Calculated properties

Formula	Space group	Method	Heat of formation [eV/atom]
Cd2TeS	Pmc2_1, #26	r2SCAN+rVV10	-0.63
BiTeO4	Cc, #9	r2SCAN+rVV10	-1.30